First-principles data

Task: estimate the PBEsol result for germanium substituting for antimony (site 2 of 5) in Al6Sb5As (Pm, monoclinic) (1-in-10 replacement).
Answer: energy of substitution 0.7 eV

Q: What does PBEsol give for MoReNi4 (C2/m, monoclinic) (remark: doubtful: it includes the strain energy of another functional's geometry)?
A: The formation energy per atom is -0.1 eV per atom.

Q: What does PBE give for KMg3ZnAsO3 (Amm2, orthorhombic)?
A: The average volume per atom is 18 Å3/atom.

Q: What does PBE give for Co3PdGe4 (C2/m)?
A: The a is 11.83 Å, the unit-cell edge length b is 3.845 Å, the length of lattice vector c is 5.102 Å, the density ρ is 8.395 g/cc, the mean nearest-neighbor separation is 2.435 Å and the ∠(a, c) of the conventional cell is 101.9 deg.